Y4GeTe3 [Cmmm, No. 65]; r²SCAN+rVV10; absorption cross section per particle volume (C_abs/V) for a small sphere immersed in water, 400 to 700 nm 15 μm²/μm³; absorption cross section per particle volume (C_abs/V) for a small sphere immersed in water, 700 to 1350 nm 14 μm²/μm³